Calculated properties

orthorhombic Sc$_{5}$Si$_{2}$Te$_{2}$ (space group Cmce) / DFT-r2SCAN (remark: metallic, and in good metals electrons carry most of the heat) / B/G ratio: 1.58 / longitudinal elastic wave velocity (v$_{l}$): 5.50 km/s / shear wave velocity: 3.22 km/s / mean sound velocity v$_{m}$: 3.57 km/s / Debye temperature (Θ$_{D}$): 383 K / κ$_{L}$,min: 0.86 W m-1 K-1
Sc6SnGe2Te3 (space group C2/m) / DFT-r2SCAN (remark: metallic, and in good metals electrons carry most of the heat) / B/G ratio: 1.66 / longitudinal elastic wave velocity (v$_{l}$): 4.84 km/s / shear wave velocity: 2.80 km/s / mean sound velocity v$_{m}$: 3.11 km/s / Debye temperature (Θ$_{D}$): 320 K / κ$_{L}$,min: 0.69 W m-1 K-1
V6AuSb (space group Pm-3) / DFT-r2SCAN (remark: metallic, and in good metals electrons carry most of the heat) / B/G ratio: 1.68 / longitudinal elastic wave velocity (v$_{l}$): 5.29 km/s / shear wave velocity: 3.05 km/s / mean sound velocity v$_{m}$: 3.38 km/s / Debye temperature (Θ$_{D}$): 407 K / κ$_{L}$,min: 1.0 W m-1 K-1
Ca2WO5 (space group C2) / DFT-r2SCAN / B/G ratio: 2.72 / longitudinal elastic wave velocity (v$_{l}$): 5.17 km/s / shear wave velocity: 2.57 km/s / mean sound velocity v$_{m}$: 2.88 km/s / Debye temperature (Θ$_{D}$): 348 K / κ$_{L}$,min: 0.94 W m-1 K-1